DFT results

In6AlGaPtO8 [F-43m] by mBJ => hole conductivity effective mass (directional harmonic mean) 1.797 mₑ
ordered HfSi0.5Ge0.5O4 [I-4m2] by PBEsol => hole conductivity effective mass (directional harmonic mean) 2.703 mₑ, Hill shear modulus 100.3 GPa, Young's modulus (Voigt–Reuss–Hill average) 262.0 GPa, elastic stiffness coefficient c11 408.8 GPa, elastic stiffness coefficient c12 81.16 GPa, elastic stiffness coefficient c13 148.8 GPa
ordered Cs0.5Rb1.5PdSe2 [Cm] by r2SCAN (remark: doubtful) => hole conductivity effective mass (directional harmonic mean) 1.473 mₑ
ordered Mg0.5Hg0.5Te [P3m1] by TM => hole conductivity effective mass (directional harmonic mean) 0.173 mₑ
ordered Hf0.5Zr0.5S1.5Se0.5 [C2/m], isolated sheet, 1 layer by rVV10 => hole conductivity effective mass (directional harmonic mean) 0.232 mₑ
ordered In0.5Al0.375Ga0.125S0.75Se0.25, isolated sheet by LDA => hole conductivity effective mass (directional harmonic mean) 2.935 mₑ
CaLaGaS4 [P21/m] by PBEsol => hole conductivity effective mass (directional harmonic mean) 0.532 mₑ
ordered GeS0.2Se0.6Te0.2 [R3m] by LDA (remark: doubtful: the gap is so narrow that the bands may be inverted) => hole conductivity effective mass (directional harmonic mean) 0.305 mₑ
PbCd3Se2S2 [Cm] by N12 => hole conductivity effective mass (directional harmonic mean) 1.075 mₑ, Hill shear modulus 10.41 GPa, Young's modulus (Voigt–Reuss–Hill average) 27.77 GPa, maximum phonon frequency at Γ (simulation cell) 289.8 cm^-1, Poisson's ratio (Hill) 0.335, longitudinal acoustic velocity (polycrystalline average) 2.704 km s⁻¹
Mo3S2Se4 [Cm] by r2SCAN+D3(BJ) => hole conductivity effective mass (directional harmonic mean) 0.840 mₑ
NaTaBr6 [C2/m], sheet, 2 layers by HISS+SOC (remark: doubtful) => hole conductivity effective mass (directional harmonic mean) 2.667 mₑ
ScSCl [Pmmn] by r2SCAN+D3(BJ) (remark: doubtful) => hole conductivity effective mass (directional harmonic mean) 0.655 mₑ
SbP3S6 [Pmc21] by r2SCAN+D3(BJ) => hole conductivity effective mass (directional harmonic mean) 1.814 mₑ
SrSe3 [P-421m] by r2SCAN+rVV10 => hole conductivity effective mass (directional harmonic mean) 1.161 mₑ, optical transition energy (median) 4.215 eV
TaO2I [Cmcm], sheet, 2 layers by TASK => hole conductivity effective mass (directional harmonic mean) 0.702 mₑ
IrIBr2 [C2] by rev-vdW-DF2 => hole conductivity effective mass (directional harmonic mean) 1.760 mₑ
TaVSe5 [Pmn21] by rev-vdW-DF2 (remark: doubtful: the gap is so narrow that the bands may be inverted) => hole conductivity effective mass (directional harmonic mean) 0.733 mₑ
AgZnVO4 [I-4] by PBEsol (remark: doubtful) => hole conductivity effective mass (directional harmonic mean) 5.122 mₑ
ordered WS1.5Te0.5 [C2/m], isolated sheet, 1 layer by BEEF-vdW (remark: doubtful) => hole conductivity effective mass (directional harmonic mean) 0.503 mₑ
NiSeS5F2 [P1] by rev-vdW-DF2 (remark: doubtful) => hole conductivity effective mass (directional harmonic mean) 1.290 mₑ
AgGa2AsSeS [C2221] by mTASK => hole conductivity effective mass (directional harmonic mean) 0.319 mₑ
YClBr2 [C2/m] by r2SCAN+D3(BJ) => hole conductivity effective mass (directional harmonic mean) 1.487 mₑ
Na2PtI6 [R-3] by LDA => hole conductivity effective mass (directional harmonic mean) 0.583 mₑ
BaCa2MgSnSiO8 [P3] by LDA (remark: doubtful) => hole conductivity effective mass (directional harmonic mean) 3.040 mₑ
Li2ScSbS4 [P2/m] by TM => hole conductivity effective mass (directional harmonic mean) 0.303 mₑ
platinum dinitride [Pa-3] by LDA => hole conductivity effective mass (directional harmonic mean) 0.278 mₑ
ScTaN2O [Ima2] by PBEsol => hole conductivity effective mass (directional harmonic mean) 0.384 mₑ
RbAg2Cl3 [Immm] by r2SCAN => hole conductivity effective mass (directional harmonic mean) 1.089 mₑ
ordered HfS1.4Se0.6 [Cm], isolated sheet, 1 layer by r2SCAN+D3(BJ) => hole conductivity effective mass (directional harmonic mean) 0.250 mₑ
BaCaCdPBi [Cmc21] by GLLB-SC => hole conductivity effective mass (directional harmonic mean) 0.158 mₑ
ordered In0.5Ga0.5Se [C2/m], isolated sheet, 2 layers by PBEsol+D3 => hole conductivity effective mass (directional harmonic mean) 3.409 mₑ
InAl5P2BiAs3 [P1] by PBEsol (remark: doubtful) => hole conductivity effective mass (directional harmonic mean) 0.191 mₑ